Compound  Symmetry  System  Theory  Remark  Result
amorphous InGaZnO4 cooled from the melt at 270 K/ps  -  O atom (neighbours Ga at 1.78 Å (which has 4 O), Zn at 1.89 Å (4 O), Zn at 1.96 Å (6 O); 3.32 Å from the defect) at an O vacancy (charge +2; the missing O was bonded to 1 Ga and 2 Zn; nearest metals Ga at 2.0 Å, Ga at 3.0 Å, Zn at 3.0 Å, Zn at 3.0 Å and Ga at 3.1 Å)  HSE06 on r2SCAN geometries  such values missed their lab check; a learned potential made the glass; includes a lasting rearrangement of the glass  ¹⁷O quadrupolar coupling constant C_Q 5.85 MHz; electric-field-gradient (EFG) asymmetry η 0.26
bare W(110) versus amorphous Si3N4 with 4.3 NH2 and 4.3 NH per nm²  -  initial uptake of trichloro(cyclopentadienyl)hafnium after the inhibitor bis(dimethylamino)dimethylsilane (100 Pa; a full layer wherever it stays), precursor at 10 Pa  transition-state theory on r2SCAN+rVV10 (no better than guessing on published processes)  this method missed its lab check on sticking probabilities; first steps on ideal surfaces, not a film's selectivity; one patch of a glass that a learned potential made; the slab has a lower form; this approach missed its lab check on selectivity; uptake on W(110) may be too high  log10 of the uptake selectivity for W(110) over Si3N4 (ratio of rates) at 250 °C -12.4; log10 of the uptake selectivity for W(110) over Si3N4 (ratio of rates) at 350 °C -10.1
H transfer from CH3OH* to Me-amd* to form HMe-amd* and CH3O* on Ni(111)  -  HMe-amd: N,N'-dimethylacetamidine, Me-amd: N,N'-dimethylacetamidinate  optB88-vdW//rev-vdW-DF2  the same calculation in rev-vdW-DF2 missed its lab check  activation barrier with respect to the separately adsorbed reactants 0.23 eV
the gas-phase ion-pair formation e⁻ + AlH(OSiH3) → AlH⁺ + SiH3O⁻ + e⁻  -  -  PBE0-D3(BJ)//ωB97X-D3(BJ)  not checked against measurements  thermochemical onset at 0 K 9.35 eV
Pca2_1 Hf0.5Zr0.5O2:(La,Al) with 6.25% La and 6.25% Al on the cation sublattice and 3.12% charge-compensating V_O on the O sublattice  -  σ = 0, one Hf14Zr14La2Al2O62 SQS supercell, coherent polarization reversal with polar/spacer layer exchange  LDA  not checked against measurements; the polar phase is strongly distorted; includes an atom's hop to another site  polarization reversal barrier 18.1 meV per formula unit; energy of the polarization-reversed state with respect to the starting state, for a fixed dopant arrangement 8.6 meV per formula unit; c-axis spontaneous polarization, half the polarization change on switching 42.3 μC/cm²
VAl3(213) slab  I4/mmm  outer planes as cut: Al/Al/V/Al at depths of 0.0/0.4/0.7/1.1 Å, axes: 3.8 × 3.8 × 8.3 Å  rev-vdW-DF2  not checked against measurements  E_surf (at mid-range chemical potentials) 1.80 J/m^2; E_surf (Al-poor limit) 1.84 J/m^2; E_surf (Al-rich limit) 1.77 J/m^2
V_O with added H near the a-Al2O3/a-InGaZn4O7 interface  -  z = 2.2 Å into amorphous InGaZn4O7, with z = 0 at interface 1  HISS  one site in one model; the passivant doesn't stay bonded at the defect; not checked against measurements  E_b(H) at constant q = +1 (vs. free H atom, E_b > 0 means bound) 3.24 eV; binding energy of H relative to a free H atom (positive if bound), Fermi level at the CBM of amorphous InGaZn4O7 2.09 eV
gaseous tetramethoxohafnium (Hf(OMe)4)  -  O atom (bonded to C and Hf; one of 4 alike), isolated molecular species  PBEsol ΔSCF on r2SCAN+rVV10 geometries  its lab check passed, but lacked some of these elements  E_B(O 1s) (E_vac = 0, calibrated to one experimental line) 537.01 eV; XPS chemical shift of O 1s vs. O bonded to 2 H in H2O(g) -2.89 eV